DFT results

With LDA, we obtain for PdAuCuZn (Pmmm) a calculated energy gap of 0.00 eV.
Calculations on MgPb₂Sn₃Te₆ (C2/m) with r²SCAN yield a calculated energy gap of 0.75 eV.
Calculations on AlBN₂ (Pmn2₁) with HSE06 yield a calculated energy gap of 5.72 eV.
With HSE06, we obtain for SnGeO₄ (I4₁md) a calculated energy gap of 3.15 eV.